Task: estimate the ωB97X-D3(BJ) result for the gas-phase oxygen transfer Cu(acac) + N2O → CuO(acac) + N2 (acac: acetylacetonate).
Answer: transition-state entropy at 298 K and 1 bar relative to the separated reactants, triplet path, step 1 of 2 -140.4 J/(mol K) and ΔZPE‡ (triplet path, step 1 of 2, relative to separated reactants) 0.3 kJ mol⁻¹

Q: What does ωB97X-D3(BJ) give for the ligand-exchange pathway from PtF6 + SiH2Cl2 to PtClF5 + SiH2ClF in the gas phase?
A: The transition-state entropy at 298 K and 1 bar relative to the separated reactants, triplet path, step 2 of 2 is -126.2 J/(mol K) and the ΔZPE‡ (triplet path, step 2 of 2, relative to separated reactants) is -0.5 kJ mol⁻¹.